DFT results

P-4m2 GaAlAs2 doped with 1.4×10²¹ cm⁻³ Si (6.25% of the As sites), ordered alloy, periodic array of neutral dopants, at the undoped r2SCAN lattice, no spin-orbit coupling / TASK on r²SCAN geometries (remark: not checked against measurements) / height of the zone-center valley above the bottom of the conduction band in the pure host 0.159 eV / Δ(EΓ − Ec) of the Γ conduction valley on doping 0.018 eV / EC at 0.94 of ΓM minus E_CBM (undoped host) 0.352 eV / change on doping in the energy of the conduction valley at 0.94 of the way from Γ to M relative to the band edge -0.063 eV
P-4m2 phase of GaAlAs2 with selenium substituted for 1.56% of its arsenic atoms (3.4×10²⁰ dopants per cm³), ordered alloy, periodic array of neutral dopants, at the undoped r2SCAN lattice, no spin-orbit coupling / DFT (r2SCAN) (remark: not checked against measurements) / height of the zone-center valley above the bottom of the conduction band in the pure host 0.074 eV / Δ(EΓ − Ec) of the Γ conduction valley on doping -0.011 eV / EC at 0.94 of ΓM minus E_CBM (undoped host) 0.304 eV / change on doping in the energy of the conduction valley at 0.94 of the way from Γ to M relative to the band edge 0.015 eV